compound & space group & system & theory & remark & result \\
\hline
cubic ScAu$_2$Al(110) surface & Fm-3m & 4.6 Å thin film & HSE & doubtful & density of states within about 0.2 eV of the Fermi energy 0.358 states/eV per atom \\
tetragonal Ti$_6$MoCu & I4/mmm & - & SOGGA & - & density of states within about 0.2 eV of the Fermi energy 1.248 states/eV per atom \\
WPt$_2$Ni & - & thin (100)-oriented layer, ~10 Å slab cut parallel to the {110} planes of the tetragonal parent structure & r²SCAN & - & density of states within about 0.2 eV of the Fermi energy 0.671 states/eV per atom \\
Sr$_2$Zn$_6$Ga$_3$ & - & thin (10-10)-oriented layer, thickness t ≈ 13 Å (ordered-cell indices) & HSE & - & density of states within about 0.2 eV of the Fermi energy 0.359 states/eV per atom \\
HfNb2MoC4 & C2/m & (010) surface, 4.7 Å film & HSE & - & density of states within about 0.2 eV of the Fermi energy 0.369 states/eV per atom \\
HfNbNiSi2 & C2/m & (010) surface, 5.7 Å film & HSE & - & density of states within about 0.2 eV of the Fermi energy 0.603 states/eV per atom \\
tetragonal VRuGa(110) surface & I4mm & 10.6 Å thin film & LDA & - & density of states within about 0.2 eV of the Fermi energy 0.780 states/eV per atom \\
Sc3Se2S & Immm & (001) surface, 11.4 Å film & GGA-PBEsol & - & density of states within about 0.2 eV of the Fermi energy 0.503 states/eV per atom \\
rhombohedral SrZn$_2$In & R3m & - & rev-vdW-DF2 & - & density of states within about 0.2 eV of the Fermi energy 0.449 states/eV per atom; average Fermi velocity 6.379 10⁵ m/s \\
orthorhombic MgPdAu$_6$(110) surface & Fmmm & 11.7 Å thin film & HSE & - & density of states within about 0.2 eV of the Fermi energy 0.266 states/eV per atom \\
monoclinic Pd$_8$AuIn$_2$(001) surface & C2/m & 18.1 Å thin film & r²SCAN-L & - & density of states within about 0.2 eV of the Fermi energy 0.564 states/eV per atom \\
tetragonal Rh$_8$Pt(100) surface & I4/mmm & 8.1 Å thin film & TM & - & density of states within about 0.2 eV of the Fermi energy 1.718 states/eV per atom \\
IrPdZnSn & I-4m2 & (100) surface, 12.4 Å film & r²SCAN+SOC & - & density of states within about 0.2 eV of the Fermi energy 0.372 states/eV per atom \\
orthorhombic Ru$_4$Ni(010) surface & Immm & 5.5 Å thin film & GGA-PBEsol & - & density of states within about 0.2 eV of the Fermi energy 1.647 states/eV per atom \\
trigonal La$_2$Au$_6$Al(11-20) surface & P-3m1 & 6.3 Å thin film & GGA-PBEsol & - & density of states within about 0.2 eV of the Fermi energy 0.519 states/eV per atom \\
monoclinic Ag$_2$Te$_2$S(010) surface & C2/m & 6.4 Å thin film & HSE & doubtful & density of states within about 0.2 eV of the Fermi energy 0.346 states/eV per atom \\